Calculated properties

In$_4$Bi in P$\bar{3}$m1 by BEEF-vdW => density of states within about 0.2 eV of the Fermi level 0.474 states/eV per atom
Zr$_2$P$_2$O in C2/m by DFT (LDA) (remark: doubtful: the result may owe much to the strain of another method's geometry) => density of states within about 0.2 eV of the Fermi level 0.184 states/eV per atom
Au$_3$Cu in Pm$\bar{3}$m, -1% equibiaxial strain in (110) by SCAN (remark: doubtful: the k-mesh, or the interpolation on it, may be too coarse) => density of states within about 0.2 eV of the Fermi level 0.307 states/eV per atom, mean Fermi velocity 8.581 10⁵ m/s
RuAgO$_3$ in Pmmm by DFT-HSE06 => density of states within about 0.2 eV of the Fermi level 0.161 states/eV per atom
Ta2W3IrAl2 in P4mm by rSCAN => density of states within about 0.2 eV of the Fermi level 0.581 states/eV per atom
ScZr$_2$Al in P4/mmm by HSE12 => density of states within about 0.2 eV of the Fermi level 0.832 states/eV per atom, shear modulus (Hill average) 40.67 GPa, Young's modulus (Hill average) 106.0 GPa, elastic constant C11 136.7 GPa, elastic constant C12 76.16 GPa, elastic constant C13 63.02 GPa
AgCuAl$_2$ in Cmme by r2SCAN+SOC => density of states within about 0.2 eV of the Fermi level 0.267 states/eV per atom
TiTaNbRu$_3$ in P4mm by DFT-r2SCAN => density of states within about 0.2 eV of the Fermi level 0.728 states/eV per atom, Drude plasma energy (mean over directions) 4.516 eV, Drude plasma energy (in the basal plane) 4.694 eV, Drude plasma energy (along c) 4.139 eV, resistivity times mean free path, ρλ (mean over directions) 10.23 10⁻¹⁶ Ω m², resistivity times mean free path, ρλ (in the basal plane) 10.91 10⁻¹⁶ Ω m²
Mn3FeAl4 in P4/mmm, +3% biaxial strain in the (110) plane by DFT-r2SCAN (remark: doubtful: the cell isn't fully relaxed) => density of states within about 0.2 eV of the Fermi level 0.617 states/eV per atom, spin polarisation near the Fermi level -36.99 %, largest spin moment on one atom 2.872 μB, energy relative to the unstrained cell 25.09 meV/atom, mean in-plane stress, positive in tension 2.619 GPa
WMoN in P4/nmm by DFT-PBEsol => density of states within about 0.2 eV of the Fermi level 0.411 states/eV per atom
Co4Pt in Immm by vdW-DF-cx => density of states within about 0.2 eV of the Fermi level 1.136 states/eV per atom, spin polarisation near the Fermi level -69.11 %, largest spin moment on one atom 1.711 μB
YNiCu in P$\bar{6}$m2 by DFT-r2SCAN => density of states within about 0.2 eV of the Fermi level 0.659 states/eV per atom, mean Fermi velocity 4.158 10⁵ m/s, Drude plasma energy (mean over directions) 4.683 eV, Drude plasma energy (in the basal plane) 4.930 eV, Drude plasma energy (along c) 4.145 eV, resistivity times mean free path, ρλ (mean over directions) 11.14 10⁻¹⁶ Ω m²
Nb2Pt in I4/mcm by MS-PBEl => density of states within about 0.2 eV of the Fermi level 0.842 states/eV per atom
TiW$_6$Ga in Amm2 by optB88-vdW (remark: doubtful: the average over energy may be far from the value at the Fermi level itself, and can even change the other way) => density of states within about 0.2 eV of the Fermi level 0.759 states/eV per atom
Nb$_3$W$_5$ in Im$\bar{3}$m by DFT (LDA) => density of states within about 0.2 eV of the Fermi level 0.431 states/eV per atom, shear modulus (Hill average) 117.7 GPa, Young's modulus (Hill average) 309.6 GPa, elastic constant C11 471.7 GPa, elastic constant C12 183.3 GPa, elastic constant C44 102.7 GPa
Ba2SrCa in F-43m by WC => density of states within about 0.2 eV of the Fermi level 1.589 states/eV per atom
PdNi$_2$Al$_3$ in P4/mmm by WC => density of states within about 0.2 eV of the Fermi level 0.388 states/eV per atom
D022 HfAl$_3$ in I4/mmm by DFT-HSE06 => density of states within about 0.2 eV of the Fermi level 0.257 states/eV per atom, mean Fermi velocity 8.129 10⁵ m/s
Mo$_3$C$_2$ in R$\bar{3}$c by DFT-r2SCAN => density of states within about 0.2 eV of the Fermi level 0.715 states/eV per atom
VGaO$_3$ in R$\bar{3}$ by DFT-PBEsol => density of states within about 0.2 eV of the Fermi level 0.577 states/eV per atom, spin polarisation near the Fermi level 99.96 %, largest spin moment on one atom 1.555 μB
Heusler FeCo$_2$Ge in Fm$\bar{3}$m, +1.2% axial strain in the [110] direction by WC => density of states within about 0.2 eV of the Fermi level 1.145 states/eV per atom, mean Fermi velocity 2.084 10⁵ m/s, spin polarisation near the Fermi level -66.33 %, largest spin moment on one atom 2.812 μB
SbRh$_3$ in Pm$\bar{3}$m, -2.4% equibiaxial strain in (001) by DFT (LDA) => density of states within about 0.2 eV of the Fermi level 0.570 states/eV per atom, mean Fermi velocity 3.513 10⁵ m/s, energy relative to the unstrained cell 19.51 meV/atom, mean in-plane stress, positive in tension -9.274 GPa
RuGe$_2$Al$_6$ in P$\bar{6}$2m by DFT-r2SCAN => density of states within about 0.2 eV of the Fermi level 0.271 states/eV per atom
Y$_3$HfO in Pm$\bar{3}$m by DFT-PBEsol => density of states within about 0.2 eV of the Fermi level 1.144 states/eV per atom, shear modulus (Hill average) 41.20 GPa, Young's modulus (Hill average) 106.1 GPa, elastic constant C11 114.5 GPa, elastic constant C12 67.35 GPa, elastic constant C44 59.90 GPa
Al$_2$Y in I4/mmm by revTPSS => density of states within about 0.2 eV of the Fermi level 0.691 states/eV per atom, mean Fermi velocity 5.274 10⁵ m/s
TiSeTe in P$\bar{3}$m1 by HISS => density of states within about 0.2 eV of the Fermi level 0.251 states/eV per atom
Li$_2$PtGa in F$\bar{4}$3m by vdW-DF2 => density of states within about 0.2 eV of the Fermi level 0.370 states/eV per atom, mean Fermi velocity 7.902 10⁵ m/s, Drude plasma energy (mean over directions) 6.661 eV, resistivity times mean free path, ρλ (mean over directions) 9.594 10⁻¹⁶ Ω m²
MoRu$_4$Co in R3 by DFT (LDA) => density of states within about 0.2 eV of the Fermi level 1.214 states/eV per atom
Cd$_4$SnSe$_5$ in I4/mmm, +2% axial strain in the [110] direction by DFT-HSE06 => density of states within about 0.2 eV of the Fermi level 0.097 states/eV per atom, energy relative to the unstrained cell 2.654 meV/atom, uniaxial stress, positive in tension 1.753 GPa
ZrTi$_3$C$_4$ in Cmmm by BLYP => density of states within about 0.2 eV of the Fermi level 0.154 states/eV per atom
Sc2PdRh in P4/mmm by DFT-PBEsol => density of states within about 0.2 eV of the Fermi level 0.558 states/eV per atom, mean Fermi velocity 5.283 10⁵ m/s, shear modulus (Hill average) 44.88 GPa, Young's modulus (Hill average) 121.3 GPa, elastic constant C11 187.9 GPa, elastic constant C12 104.3 GPa
BaCaCu$_2$Si$_2$ in P$\bar{3}$m1 by DFT-HSE06 => density of states within about 0.2 eV of the Fermi level 0.582 states/eV per atom